DFT results

We ran DFT (PBEsol) on TaNb₂Mo₂Si₁₀(010) surface [Fmmm] (8.0 Å slab) and found that its work function is 4.33 eV. When AgCu₃(110) surface [P4/mmm] (9.5 Å slab) is calculated with HSE06 hybrid DFT, the work function is 4.20 eV. When ScAg₈Zn₂(110) surface [C2/m] (4.0 Å slab) is calculated with HSE06 hybrid DFT, the work function is 4.23 eV. We ran HSE06 hybrid DFT on the (110) surface of Nb5Mo3 [P4/mmm] (4.5 Å film) and found that its work function is 4.49 eV. We ran DFT (PBEsol) on CeNiZn(10-10) surface [P-62m] (17.8 Å slab) and found that its work function is 2.86 eV. We ran DFT (PBEsol) on a Nb atom occupying a vanadium lattice site (Nb(V)) in a sheet of VSe₅ (1 of 6 replaced) (remark: doubtful) and found that its work function is 4.54 eV. When a (010) film of gadolinium monosilicide (ca. 8 Å thick) is calculated with HISS, the work function is 3.25 eV. When YAu₄(001) surface [C2/m] (9.4 Å slab) is calculated with HSE06 hybrid DFT, the work function is 4.69 eV. When MgLaRhGe₂(100) surface [I-4m2] (6.2 Å slab) is calculated with optB88-vdW, the work function is 3.74 eV. We ran HSE06 hybrid DFT on InSn₂Te₃(11-20) surface [P-3m1] (6.6 Å slab) and found that its work function is 4.53 eV. When a sheet of W2SnTe2S2Se2 is calculated with DFT (PBEsol), the work function is 4.82 eV. When Mg₂Ag₃In(11-20) surface [P-3m1] (7.0 Å slab) is calculated with DFT (PBEsol), the work function is 4.22 eV. We ran r²SCAN+D3(BJ)+SOC on ScZr₂Zn₃(101) surface [P4/mmm] (12.4 Å slab) and found that its work function is 3.59 eV. When the (100) surface of Y2PdGe2 [P4/mbm] (13.5 Å film) is calculated with r²SCAN+SOC, the work function is 3.24 eV. When ZrRuCoGa(110) surface [F-43m] (4.3 Å slab) is calculated with DFT-LDA, the work function is 4.33 eV. We ran HSE06 hybrid DFT on Nb₃N(100) surface [Pnma] (11.0 Å slab) and found that its work function is 3.58 eV. When Ca₃Zn₄(010) surface [Immm] (11.1 Å slab) is calculated with DFT (PBEsol), the work function is 3.21 eV. When the (10-10) surface of Sc6IrAs2 [P-62m] (6.3 Å film) is calculated with HSE12s, the work function is 3.10 eV. We ran HSE12s on Mg₃Rh₂Zn₄(100) surface [C2/m] (8.3 Å slab) and found that its work function is 3.70 eV. We ran DFT (PBEsol) on PbTe₃(100) surface [P4/nmm] (13.4 Å slab) and found that its work function is 4.46 eV. We ran r2SCAN meta-GGA on Nb₅V(010) surface [C2/m] (13.6 Å slab) and found that its work function is 4.61 eV. When a (010) film of TaPt₂Si₃ (film thickness ~9 Å, plane indexed on the ordered lattice, V replacing the outermost Ta atoms) is calculated with r2SCAN meta-GGA, the work function is 4.24 eV. When a Cr atom occupying a Cu lattice site (CrCu) in a sheet of copper germanate (1 of 6 replaced) is calculated with r2SCAN meta-GGA (remark: doubtful), the work function is 5.37 eV. When a (110) film of ZrTaC (about 9 Å thick (on the ordered crystal's own axes)) is calculated with HSE06 hybrid DFT, the work function is 2.87 eV. When Co₃PtPd(11-20) surface [R3m] (7.9 Å slab) is calculated with DFT (PBEsol), the work function is 4.78 eV. We ran DFT (PBEsol) on VRuNiGa(100) surface [I-4m2] (5.7 Å slab) and found that its work function is 4.65 eV. When a (11-20) film of Ge₄C (approximately 7 Å thick, {110} in cubic notation) is calculated with r2SCAN meta-GGA, the work function is 4.75 eV. When the (10-10) surface of ScPtSn [P63mc] (7.8 Å film) is calculated with r²SCAN+SOC, the work function is 4.76 eV. When Rh₄Pt₅(100) surface [I4/mmm] (8.2 Å slab) is calculated with DFT (PBEsol), the work function is 4.95 eV. We ran HSE06 hybrid DFT on Au₂Ag₃(001) surface [C2/m] (13.6 Å slab) and found that its work function is 4.12 eV. We ran r2SCAN meta-GGA on WCoGe(10-10) surface [P-62m] (5.2 Å slab) and found that its work function is 4.46 eV. We ran DFT-LDA on the (101) surface of MgY3Ir2 [P4/mmm] (9.9 Å film) and found that its work function is 2.98 eV.